Computed values

* tetragonal VCr<sub>2</sub>Mn [I4/mmm]: PET-OMat-S (machine-learned potential) shear modulus (Hill average) 108.1 GPa, Young's modulus (Hill average) 277.3 GPa, elastic constant C11 350.6 GPa, elastic constant C12 172.6 GPa, elastic constant C13 114.7 GPa, elastic constant C33 409.1 GPa
* rhombohedral In<sub>2</sub>Ga<sub>5</sub>As<sub>6</sub>Sb [R3m], neutral O interstitial defect, 42 atoms per supercell, pure elements as reference: SevenNet-l3i5 (machine-learned potential) (remark: doubtful) defect formation energy -0.84 eV
* monoclinic ordered InP<sub>0.375</sub>Sb<sub>0.625</sub> [Cm], Si-for-In substitution (site 5 of 8), 1 out of 24: r2SCAN lattice constant a 7.736 Å, lattice constant b 4.466 Å, lattice constant c 29.15 Å, mean distance from the doped site to its 4 nearest neighbours 2.611 Å, change in volume per atom -0.574 %
* monoclinic ordered In<sub>0.5</sub>Al<sub>0.5</sub>Se(001) slab [C2/c], 22.1 Å thick layer: HSE06 ionization potential 5.09 eV
* tetragonal Pt<sub>4</sub>Si [P4/nmm]: LDA (remark: doubtful) density of states within about 0.2 eV of the Fermi level 0.602 states/eV per atom
* tetragonal ScTe(110) slab [P4/nmm], 5.6 Å thick layer: r2SCAN surface energy 0.31 J/m²
* orthorhombic Ti<sub>5</sub>NbAl<sub>6</sub>(001) slab [Immm], 5.9 Å thick layer: r²SCAN+SOC (remark: doubtful: it includes the strain energy of another functional's geometry) surface energy 1.82 J/m²
* chalcopyrite CuAlS<sub>2</sub>, Hf-for-Al substitution, 1 out of 10: DD-r²SCANH computed widest gap near the Fermi level 1.804 eV, computed gap between filled and empty levels 1.576 eV, net spin moment of the cell 1 μB, largest spin moment on one atom 0.487 μB [expt.: undoped CuAlS2 (chalcopyrite, I-42d): band gap 3.5 eV (direct)]
* trigonal AcAuAsH [P3m1], neutral native Au interstitial, 32 atoms per supercell, pure elements as reference: rSCAN (remark: doubtful: it includes the strain energy of another functional's geometry) defect formation energy 2.33 eV
* TiTe3 [P21/m]: r²SCAN+D3(BJ) lattice constant a 5.863 Å, lattice constant b 3.748 Å, lattice constant c 9.977 Å, density 6.597 g/cm³, mean distance to the nearest neighbour 2.804 Å, mean distance from Ti to its 8 nearest neighbours 2.911 Å
* V3AgS6 [R-3]: PET-OMat-S (machine-learned potential) elastic constant C44 5.23 GPa, Poisson's ratio (Hill average) 0.322
* triclinic SrPd<sub>2</sub>Bi<sub>2</sub> [P-1], neutral native Pd interstitial, 30-atom host supercell: HSE12s density of states within about 0.4 eV of the Fermi level 0.380 states/eV per atom
* rhombohedral Ni<sub>6</sub>AgS<sub>8</sub> [R-3]: HSE06 density of states within about 0.4 eV of the Fermi level 0.407 states/eV per atom
* rhombohedral Rh<sub>4</sub>Ni(0001) slab [R-3m], 10.7 Å thick layer: WC work function 5.16 eV
* tetragonal Ti<sub>2</sub>PdSi<sub>2</sub> [P4/mbm], neutral Ti-site vacancy, 30-atom host supercell: HSE12s density of states within about 0.4 eV of the Fermi level 0.414 states/eV per atom
* monoclinic PbGeI<sub>4</sub> [C2/m], isolated sheet, number of layers: 2: HSE06 computed band gap 2.89 eV
* tetragonal RuNi<sub>8</sub> [I4/mmm], neutral Ru-on-Ni antisite defect (next to 11 Ni and 1 Ru), 27-atom host supercell: SCAN+rVV10 density of states within about 0.4 eV of the Fermi level 0.961 states/eV per atom, spin polarisation near the Fermi level -42.61 %, largest spin moment on one atom 1.595 μB
* trigonal GaAl<sub>4</sub>BN<sub>6</sub> [P3], C-for-N substitution (site 1 of 4), 1 out of 18: HSE06 computed widest gap near the Fermi level 3.239 eV, net spin moment of the cell 1 μB, largest spin moment on one atom 0.339 μB
* Al4PAsSb2 [I-4], neutral Sb vacancy (site 2 of 2), 40-atom cell, from the pure elements: r2SCAN defect formation energy 4.16 eV
* NbW3Se6Te2 [P3m1], Bi substituting for Te (site 1 of 2), 1 in 6: r2SCAN (remark: doubtful: the average over energy may be far from the value at the Fermi level itself, and can even change the other way) density of states within about 0.4 eV of the Fermi level 0.400 states/eV per atom
* triclinic MnSnSe<sub>4</sub> [P-1]: LDA+SOC density of states within about 0.4 eV of the Fermi level 0.447 states/eV per atom, largest spin moment on one atom 2.842 μB, largest orbital moment on one atom, in size 0.037 μB
* orthorhombic Zr<sub>5</sub>Rh<sub>2</sub>Pt [Fmmm], Au-for-Rh substitution, 1 out of 8: HSE06 density of states within about 0.4 eV of the Fermi level 0.792 states/eV per atom
* tetragonal KAlSiO<sub>4</sub> [I-4], neutral Si-on-Al antisite defect, 28 atoms per supercell, pure elements as reference: HSE06 (remark: doubtful: it includes the strain energy of another functional's geometry) defect formation energy 3.93 eV
* trigonal CoAu<sub>2</sub>AgIn [P3m1], Al-for-Co substitution, 1 out of 6: PBEsol+DMFT largest lasting moment of a d shell in the paramagnet 1.267 μB, largest instantaneous moment of a d shell 1.722 μB
* Sn6Sb2TeSe3 [P-1], P substituting for Se (site 2 of 2), 1 in 9: r²SCAN+rVV10+SOC (remark: doubtful: the cells may differ in a second way, such as a distortion that only some of them made, so their differences needn't come from the stated change) density of states within about 0.4 eV of the Fermi level 0.377 states/eV per atom
* PdNi4Cu4 [I4/mmm], (001) surface, 7.1 Å film: PBEsol+DMFT largest lasting moment of a d shell in the paramagnet 0.760 μB, largest instantaneous moment of a d shell 1.028 μB, mass enhancement of the quasiparticles 5.408
* Ti8Co2PdSb4 [C2], Ta substituting for Ti, 1 in 16: r2SCAN substitution energy 0.66 eV
* In2GaP2As [Pm]: AM05 computed widest gap near the Fermi level 0.327 eV, computed gap between filled and empty levels 0.327 eV
* trigonal Rb<sub>2</sub>NaIrBr<sub>6</sub> [P-3m1]: PET-OMAD-S+D3(BJ) (machine-learned potential) (remark: without LO-TO splitting) top optical phonon 253 cm⁻¹
* stannite Cu2CdSnS4 [I-42m], Pd substituting for Sn, 1 in 4: HSE06 (remark: doubtful: a missing or small moment may come from starting with too little spin, or none) computed widest gap near the Fermi level 0.547 eV, computed gap between filled and empty levels 0.000 eV [expt.: undoped Cu2CdSnS4 (I-42m): band gap 1.41 eV]
* monoclinic Au<sub>6</sub>ZnGa [C2/m], neutral Zn-site vacancy, 32 atoms per supercell, pure elements as reference: PBEsol defect formation energy 0.45 eV
* Ti3AlC [C2/m], Au substituting for Ti, 1 in 21: r²SCAN+D3(BJ)+SOC substitution energy 2.21 eV